First-principles data

Calculations on the gas-phase reaction Mo(CO)₃(PH₃)⁻ → Mo(CO)₂(PH₃)⁻ + CO with ωB97M-V//ωB97X-D3(BJ) (remark: not checked against measurements) yield a dissociation energy at 0 K of 2.06 eV.

With optB88-vdW//rev-vdW-DF2, we obtain for the reaction Ir(EtCp)(cod)* → Ir(cyclo[C(CHCH3)CHCHCHCH])(cod)* + H* on Ir(111) precovered with 3.7 NH per nm² (1.61 nm² cell, cod: 1,5-cyclooctadiene) (remark: the same calculation in rev-vdW-DF2 missed its lab check on clean surfaces' barriers; the search may have missed a lower arrangement of the layer; it binds differently on the clean surface) a transition-state destabilization relative to the clean surface, both energies referenced to the gas (positive = less stable) of 0.62 eV.